Computed values

crystal & symmetry & case & functional & remark & result & experiment \\
\hline
ordered PtS$_{0.5}$Te$_{0.5}$ & R3m & - & PBE+D3(BJ) & - & enthalpy of formation -0.3 eV atom⁻¹ & - \\
MgCd$_{2}$PAs & P3m1 & - & DFT-LDA & doubtful: it includes the strain energy of another functional's geometry & enthalpy of formation -0.2 eV atom⁻¹ & - \\
SnGeO4 & P2/c & (001) surface, 10.1 Å film & DFT (PBE) & - & ionisation energy 7.4 eV & - \\
GaAl2P3 & Imm2 & (100) surface, 3.9 Å film & WC & - & conduction band minimum below the vacuum level 3.8 eV & - \\
diamond cubic Si & Fd$\bar{3}$m & (111) surface, 6.3 Å slab, dangling bonds saturated with H & DFT-LDA & - & surface energy γ relative to the bulk crystal and gas-phase H$_{2}$ 0.111 J/m² & - \\
Li$_{5}$In$_{4}$ & - & slab cut parallel to the (0001) plane, parent-cubic {111} orientation, thickness of about 9 Å, with replacement of the outermost lithium by sodium & DFT-LDA & doubtful & mean density of states in a window of roughly ±0.2 eV centred on E$_{F}$ 0.368 states/eV per atom & - \\
CuInAl$_{4}$S$_{8}$ & R3m & point defect Cu$_{S}^{×}$ (next to 2 Al, 1 Cu and 1 In), 28-atom supercell, referenced to the pure elements & DFT (PBE) & - & ΔE$_{f}$ 3.2 eV & - \\
Ba$_{2}$LaCu$_{3}$O$_{6}$ & P4/mmm & - & vdW-DF2 & doubtful & mean density of states in a window of roughly ±0.4 eV centred on E$_{F}$ 0.292 states/eV per atom & - \\
ordered Al$_{0.5}$Ga$_{1.5}$NP & P3m1 & point defect Al$_{Ga}^{×}$ (site 1 of 3), in-plane strain: +2.4% biaxial, plane: (0001), cell size: 32 atoms, μ$_{i}$ = μ$_{i}$(pure element) & DFT (PBEsol) & - & ΔE$_{f}$ -1.1 eV & - \\
NiAs-type NiSb & - & (11$\bar{2}$0) surface, thickness t = 3.9 Å & r2SCAN meta-GGA & - & surface energy per unit area 0.8 J/m² & - \\
Ge & P63/mmc & (10-11) surface, 9.3 Å film & SCAN & - & mean density of states in a window of roughly ±0.2 eV centred on E$_{F}$ 0.405 states/eV per atom & - \\
cubic K$_{2}$PtBr$_{6}$ & - & (111) surface, thickness t = 18.3 Å & r2SCAN meta-GGA & - & ionisation energy 6.5 eV & - \\
SiGe & P3m1 & (11-20) surface, 7.9 Å film, hydrogen-capped & HSE06 hybrid DFT & - & calculated minimum direct energy gap 1.875 eV & - \\
Ga$_{3}$AsSb$_{2}$ & Imm2 & - & DFT (PBE) & - & a-axis lattice constant 4.295 Å; b 12.87 Å; c-axis length 6.052 Å; D$_{calc}$ 5.239 g/cc; mean nearest-neighbour (NN) spacing 2.567 Å; shortest nearest-neighbor distance 2.505 Å & - \\
Ir$_{2}$PtNiSi$_{4}$ & Pm & - & LAK & - & mean density of states in a window of roughly ±0.4 eV centred on E$_{F}$ 0.220 states/eV per atom & - \\
Ni$_{3}$Sn$_{2}$Sb$_{2}$ & C2/m & (001) surface, thickness t = 5.1 Å & DFT (PBEsol) & - & mean density of states in a window of roughly ±0.2 eV centred on E$_{F}$ 0.571 states/eV per atom & - \\
TaMo$_{2}$S$_{5}$Se & Cm & atomically thin sheet, number of layers: 1 & r2SCAN+rVV10 & - & calculated band-gap energy 0.0 eV & - \\
Y2Zr2O7 & Fd-3m & - & LAK & - & electron band mass 0.78 m0 & - \\
TiFe$_{3}$Co$_{2}$ & Cmmm & (100) surface, thickness t = 8.0 Å & PET-OMat-S (machine-learned potential) & - & surface energy per unit area 2.3 J/m² & - \\
AlGa$_{2}$N$_{3}$ & Fmm2 & - & rVV10 & doubtful: it relaxed to a cell whose proportions differ from the given one's by over 8% & mean atomic volume 14 Å3/atom & - \\
SnO & Pmn2$_{1}$ & atomically thin sheet, number of layers: 1 & r2SCAN+rVV10 & - & conduction band minimum below the vacuum level 2.8 eV & SnO (P4/nmm): electron affinity 3.8 eV (printed film about 4 nm thick, UPS) \\
4H-SiC & - & (10$\bar{1}$0) surface, 5.3 Å slab, dangling bonds saturated with H & HSE06 hybrid DFT & - & conduction band minimum below the vacuum level 1.5 eV & - \\
NbVN$_{2}$ & P$\bar{6}$m2 & (11$\bar{2}$0) surface, thickness t = 8.6 Å & DFT-LDA & doubtful: it includes the strain energy of another functional's geometry & surface energy per unit area 3.0 J/m² & - \\
HfSiO$_{4}$ & F$\bar{4}$3m & (110) surface, thickness t = 8.7 Å & r2SCAN meta-GGA & - & calculated minimum direct energy gap 1.031 eV & - \\
rutile HfO2 & P42/mnm & (001) surface, 6.4 Å film & DFT-LDA & - & conduction band minimum below the vacuum level 2.8 eV & HfO2 (phase not stated): electron affinity 2.5 eV \\
CoPdNi & - & slab cut parallel to the (11$\bar{2}$0) plane, slab thickness of about 8 Å & DFT-LDA & - & E$_{vac}$ − E$_{F}$ 4.9 eV & - \\
Nb1 Te4 W1 & - & antimony-on-tellurium substitution (next to 1 Nb and 2 W) in a sheet, in-plane ε$_{xx}$ = ε$_{yy}$ = +3%, 1/24 substitution & DFT-LDA & - & E$_{vac}$ − E$_{F}$ 5.2 eV & - \\
ZrTa$_{4}$C$_{5}$ & I4/m & point defect N$_{C}$ (next to 4 Ta and 2 Zr), site fraction 1/15 & DFT (PBE) & doubtful: it includes the strain energy of another functional's geometry & substitution energy -1.2 eV & - \\
ordered Al$_{2}$P$_{0.5}$Sb$_{0.5}$Bi & P3m1 & point defect Va$_{Sb}^{×}$, supercell size: 32 atoms & DFT (PBE) & - & mean density of states in a window of roughly ±0.4 eV centred on E$_{F}$ 0.240 states/eV per atom & - \\
ordered Hf$_{0.8}$Zr$_{0.2}$C & R$\bar{3}$m & - & DFT-LDA & - & mean density of states in a window of roughly ±0.4 eV centred on E$_{F}$ 0.155 states/eV per atom & - \\
ordered W$_{0.75}$Mo$_{0.25}$Se$_{1.5}$Te$_{0.5}$ & P$\bar{6}$m2 & - & DFT (PBE) & - & calculated largest E$_{g}$ near the Fermi energy 0.206 eV; calculated occupied-unoccupied gap 0.206 eV & - \\
Ta2AsP & Imm2 & (010) surface, 5.1 Å film & r2SCAN meta-GGA & doubtful: it includes the strain energy of another functional's geometry & surface energy per unit area 2.8 J/m² & - \\